Simulation summary

- polar orthorhombic (Pca21) HfO2 with Sc on 6.25% of the cation sites and Nb on 6.25% of the cation sites, stress-free, one quasi-random Hf28Sc2Nb2O64 cell, uniform polarization reversal with the polar and spacer layers swapping roles: DFT (PBEsol) (remark: the same calculation in r2SCAN+rVV10 missed its lab check; another path to the same state is lower; real films switch at far lower fields) intrinsic Ec from the steepest slope of the path (forward) 15.3 MV/cm, backward intrinsic coercive field (maximum-slope estimate from the switching path) 15.1 MV/cm
- Cr-doped zinc-blende AlN (25% of cations replaced), fully relaxed, single Al₃₆Cr₁₂N₄₈ SQS: DFT (PBEsol) (remark: not checked against measurements; a structure has almost no gap, so the k-mesh may be too coarse; an electronic state is unsure) energy relative to the wurtzite phase -14.4 meV per formula unit
- gaseous CrO2H2⁻, doublet, anion of: dihydridodioxochromium: ωB97X-D3(BJ) E_ZPE 0.522 eV, lowest harmonic frequency 343 cm^-1, highest harmonic frequency ω_max 1855 cm^-1
- fragmentation of an isolated InH(OH) molecule into InH⁻ and OH upon electron attachment: CCSD(T)//ωB97X-D3(BJ) (remark: not checked against measurements) thermochemical threshold Eth(0 K) 2.11 eV
- the gas-phase protolysis RhCl3 + N2H4 → Rh(NH2NH)Cl2 + HCl: ωB97X-D3(BJ) (remark: a ground state's spin is unsure) internuclear separation of the reacting Rh–Cl bond in the first reactant 2.16 Å, MBO(Rh–Cl) for the reacting bond in the first reactant 1.09, first reactant's Hirshfeld charge on rhodium 0.47 e
- NaCl-type Al₀.₇₅Sc₀.₂₅N with Ga substituting 33.3% of the cations, fully relaxed, single Al₂₀Ga₁₆Sc₁₂N₄₈ SQS: HSE06 on r2SCAN+rVV10 geometries (remark: this method missed its lab check) computed Eg (counting any defect levels) 3.31 eV
- two-atom system of uncharged Se and La in free space, lowest-energy electronic state found: scalar-relativistic r2SCAN ε_HOMO(R = 0.7 Å) -3.65 eV, ε_HOMO(R = 0.8 Å) -2.46 eV, ε_HOMO(R = 0.9 Å) -2.45 eV, ε_HOMO(R = 1 Å) -2.13 eV, ε_HOMO(R = 1.1 Å) -2.73 eV, ε_HOMO(R = 1.2 Å) -2.82 eV
- gas-phase dissociative ionization e⁻ + Ru(Me-amd)2(CO)2 → Ru(Me-amd)(CO)2 + Me-amd⁺ (rearranged) + 2 e⁻, Me-amd: N,N'-dimethylacetamidinato: r2SCAN-D4//ωB97X-D3(BJ) (remark: not checked against measurements) thermochemical threshold Eth(0 K) 11.26 eV
- quartz (silica) in P3₂21, #154, substitutional Ir impurity at the Si site, lowest-energy structure taken separately for each charge: DD-r2SCAN (remark: the supercell may bias an open shell's anisotropy; not checked against measurements) ∂E^f/∂ε_biax, (001) plane, tensile ε > 0, q = -1, EF = VBM 6 meV/%, strain derivative of the defect formation energy for uniaxial stress along [100] (tensile strain positive), charge state -1, EF at the VBM, minimum over defect orientations -47 meV/%, formation energy change per unit tensile strain under [100] uniaxial stress, highest value over orientations, q = -1, EF at the valence band maximum 30 meV/%
- clean Mo(110), surface Mo atom (bonded to 10 Mo, and to Ga of the adsorbate; level with the adsorbate-free surface's top heavy atom; one of 2 alike) beside the adsorbed product of the step GaMe3 → GaMe2* + Me*, 0.89 nm⁻² coverage: r2SCAN ΔSCF on r2SCAN+rVV10 geometries (remark: its lab check passed, but had no case like this; the product may have lower forms) Mo 3d5/2 core-level binding energy relative to EF (calibrated against one experimental peak) 227.68 eV, EB(Mo 3d5/2) − EB(substrate Mo 3d5/2) -0.21 eV, initial-state contribution to the Mo 3d5/2 core-level shift relative to the substrate peak -0.12 eV, Mo 3d5/2 final-state shift vs. the substrate line -0.09 eV
- (0001)-oriented β-Si₃N₄ with 6.0 NH₂ and 6.0 NH surface species per nm², band of the Si-N stretch of NH2 bonded to Si (mixed with the motion of the slab's own bonds; 2 modes per cell) at the reacting site before the step N-H* + Hf(MeCp)2Me(OMe) → N-Hf(MeCp)2(OMe)* + CH4, A_cell = 1.5 nm²: DFT (PBEsol) average bond length for the stretching mode 1.732 Å
- layered hexagonal (held flat) Ga0.75Sc0.25N with B on 2.08% of the cation sites, stress-free, one quasi-random Ga35Sc12BN48 cell: DFT-LDA (remark: not checked against measurements) a-axis lattice constant 3.366 Å, c-axis lattice parameter 4.559 Å